Calculated properties

[HSE06] O-deficient site (V_O) with added N close to the a-HfO2/a-In3GaZn2O8 interface, 6.4 Å into the amorphous In3GaZn2O8 from interface 1 (remark: one site in one model; this method missed its lab check): Fermi contact coupling of 14N at the atom carrying the most spin, charge state +3 = 23.3 MHz